- zinc gallium oxide (Zn<sub>4</sub>Ga<sub>2</sub>O<sub>7</sub>) (P6<sub>3</sub>/mmc), +0.75% uniaxial deformation along [11-20]: MACE-MPA-0 (machine-learned potential) volume 11.8 Å³ per atom
- InGaAlSb3 (Imm2), -2% biaxial strain in the (100) plane: PBEsol volume 29.9 Å³ per atom